Computed values

crystal, symmetry, system, functional, remark, result, experiment
Ba2ZrTiN4, P4mm, -, HSE06 + spin-orbit coupling, -, undoped carriers of each sign (900 K) 1.2e+15 per cm³, -
Ag2CdSnTe3S, Cm, electrons, r²SCAN + spin-orbit coupling, "The undoped crystal's own electrons and holes change the coefficient by 10 μV/K or more up to 10¹⁸ per cm³ at 600 K and up to 10¹⁹ at 900 K, and the second set's often at heavier doping and lower temperature too. Those values hang on the gap, and on giving electrons and holes the same relaxation time. r2SCAN usually makes a gap too narrow. HSE06 gives these bands a gap of 0.57 eV", "highest power factor over relaxation time (with a coefficient of at least 100 microvolt per K, 300 K) 0.97 ×10¹⁰ W/(m K² s); highest power factor over relaxation time (with a coefficient of at least 100 microvolt per K, 600 K) 8.3 ×10¹⁰ W/(m K² s)", -
Mg2FeNbO6, R3, at 600 K, r²SCAN+U, -, lattice thermal conductivity (a) 3.9 W/(m K); lattice thermal conductivity (b) 3.9 W/(m K); lattice thermal conductivity (c) 3.8 W/(m K), -
Sr(VO)2(PO4)2, Fdd2, at 300 K, r²SCAN+U, -, frequency below which heat is carried in 100 nm grains (50%) 81 cm-1; frequency below which heat is carried in 100 nm grains (90%) 301 cm-1, -
defect chalcopyrite zinc indium selenide, -, -, r²SCAN and r²SCAN+rVV10, signs depend on the cell's orientation, electrons' part of the Pockels coefficient (r63) 3.33 pm/V; electrons' part of the Pockels coefficient (r41) 3.35 pm/V; electrons' part of the Pockels coefficient (r51) 0.02 pm/V; electrons' part of the Pockels coefficient (r13) 0.02 pm/V, -
RbAg3S2, C2/m, -, r²SCAN + spin-orbit coupling, "The undoped crystal's own electrons and holes change the coefficient by 10 μV/K or more up to 10¹⁸ per cm³ at 600 K and up to 10¹⁹ at 900 K, and the second set's often at heavier doping and lower temperature too. Those values, of which some even have their sign reversed, hang on the gap, and on giving electrons and holes the same relaxation time. r2SCAN usually makes a gap too narrow. HSE06 gives these bands a gap of 1.15 eV", "undoped conductivity over relaxation time (best conducting, 300 K) 3.7e-05 ×10¹⁸ per Ω m s; undoped conductivity over relaxation time (best conducting, 600 K) 0.027 ×10¹⁸ per Ω m s; undoped conductivity over relaxation time (best conducting, 900 K) 0.29 ×10¹⁸ per Ω m s; undoped conductivity over relaxation time (second, 300 K) 2.3e-05 ×10¹⁸ per Ω m s; undoped conductivity over relaxation time (second, 600 K) 0.018 ×10¹⁸ per Ω m s; undoped conductivity over relaxation time (second, 900 K) 0.20 ×10¹⁸ per Ω m s", -
GeSi2As3, C2/m, -, r²SCAN+rVV10, -, energy above hull 0.0 meV/atom; cohesive energy 3.91 eV/atom; density 4.22 g/cm³, -
marcasite-type FeSe2, Pnnm, -, DFT-r2SCAN, -, highest polar longitudinal frequency 353 cm-1, -
gallium(II) sulfide, R3m, at 600 K, r²SCAN+rVV10, -, lattice thermal conductivity within one 100 nm grain (a) 10 W/(m K); lattice thermal conductivity within one 100 nm grain (b) 10 W/(m K); lattice thermal conductivity within one 100 nm grain (c) 0.64 W/(m K), -
Ca2ZnPN, P21/m, valence-band holes, r²SCAN + spin-orbit coupling, -, highest power factor over relaxation time (300 K) 6.5 ×10¹⁰ W/(m K² s); highest power factor over relaxation time (600 K) 20 ×10¹⁰ W/(m K² s); highest power factor over relaxation time (900 K) 33 ×10¹⁰ W/(m K² s), -
C40 niobium disilicide, P6222, at 300 K, DFT-r2SCAN, "metallic, and in good metals electrons carry most of the heat; the lattice part leaves out scattering by electrons, so may be too high", electronic thermal conductivity by Wiedemann Franz at 300 K 24 W/(m K); lattice thermal conductivity 24 W/(m K); isotopically pure lattice thermal conductivity 24 W/(m K); lattice thermal conductivity in 100 nm grains 13 W/(m K); lattice thermal diffusivity 9.7 mm²/s; isochoric heat capacity 2.46 MJ/(m³ K); heat capacity weighted anharmonic linewidth percent of frequency 0.26, thermal conductivity = 16.6 W/(m K) (293 K)
HZO, I41md, conduction-band electrons, r²SCAN + spin-orbit coupling, -, highest power factor over relaxation time (300 K) 46 ×10¹⁰ W/(m K² s); highest power factor over relaxation time (600 K) 88 ×10¹⁰ W/(m K² s); highest power factor over relaxation time (900 K) 110 ×10¹⁰ W/(m K² s), -
Ba4Cu2Sc2O9, Fmmm, -, DFT-r2SCAN, without LO-TO splitting, top optical phonon 729 cm⁻¹, -
BaYAgSeS2, Cmcm, -, r²SCAN and r²SCAN+rVV10, -, electronic permittivity 6.02; ionic permittivity 10.2; refractive index 2.45; birefringence 0.145; reflectance below the gap 0.177; electronic polarisability 22.6 Å³ per formula unit, -
Zr5Sb3As, P63/mcm, -, DFT-r2SCAN, -, mean phonon frequency (Zr) 150 cm-1; mean phonon frequency (Sb) 134 cm-1; mean phonon frequency (As) 182 cm-1, -
Fe3PdN, Pm-3m, -, DFT-PBEsol, -, resistivity at 300 K 31 μΩ cm, -
BaVSi2O7, I4/m, -, r²SCAN+U and HSE06, -, strongest infrared line 930 cm-1; strongest infrared line's intensity 2119 km/mol; total infrared intensity 8734 km/mol; highest polar longitudinal frequency 1179 cm-1, -
ZnInGaTeSe3, P1, valence-band holes, r²SCAN + spin-orbit coupling, -, highest power factor over relaxation time (300 K) 7.9 ×10¹⁰ W/(m K² s); highest power factor over relaxation time (600 K) 23 ×10¹⁰ W/(m K² s); highest power factor over relaxation time (900 K) 37 ×10¹⁰ W/(m K² s), -
LiNb3O8, Cm, -, DFT-r2SCAN, -, highest polar longitudinal frequency 1011 cm-1, -
NaPt2Se3, P63mc, -, DFT-r2SCAN, -, mean longitudinal polar phonon 16 meV, -
BaSc2Sb2O, P4/mmm, -, DFT-r2SCAN, -, plasma energy 1.8 eV; root mean square Fermi speed 0.47 ×10⁶ m/s; coupling weighted logarithmic mean phonon energy 21 meV; coupling weighted root mean square phonon energy 28 meV; lambda times mean square phonon energy 120 meV²; phonon energy below which half of lambda lies 22 meV, -
copper iodide, P-3m1, valence-band holes, HSE06 + spin-orbit coupling, -, "highest power factor over relaxation time (with a coefficient of at least 100 microvolt per K, 600 K) 11 ×10¹⁰ W/(m K² s)", -
SrOs2P2, I4/mmm, -, DFT-r2SCAN, -, volume 19 Å³ per atom, -
In2TeS4, I4/m, at 600 K, r²SCAN+rVV10, -, frequency below which heat is carried in 100 nm grains (50%) 43 cm-1; frequency below which heat is carried in 100 nm grains (90%) 113 cm-1, -